Computed values

CoC2N2S2 [C2/m, #12] was studied in PBE, where its magnetization M equals 0.14 Bohr magnetons per atom.
A sheet of V2ClF2Br3 was studied in r²SCAN+rVV10, where its magnetization M equals 0.50 Bohr magnetons per atom.
cobalt [Fm-3m, #225] was studied in optB88-vdW, where its magnetization M equals 1.60 Bohr magnetons per atom. Experimentally, it has a saturation moment per atom of 1.7 μB (fcc, bulk phase value).
Within rVV10, PdFe3 [Fm-3m, #225] is found to have a magnetization M of 2.12 Bohr magnetons per atom.
A (100) slab of R-manganese dioxide (18.1-Å-thick slab) was studied in LDA (remark: not the ground state), where its magnetization M equals 1.00 Bohr magnetons per atom.
Within PBEsol, L12 Ni3Fe [Pm-3m] is found to have a magnetization M of 1.16 Bohr magnetons per atom. In experiments on it, the saturation moment per atom is 1.2 μB (Cu3Au type, ordered, approximate).
A (001) slab of orthorhombic manganese phosphide [Pnma, #62] (8.8-Å-thick slab) was studied in PBE, where its magnetization M equals 0.89 Bohr magnetons per atom.
A (11-20) slab of Mn2IrCoGe2 [P-6m2, #187] (4.1-Å-thick slab) was studied in PBEsol, where its magnetization M equals 1.24 Bohr magnetons per atom.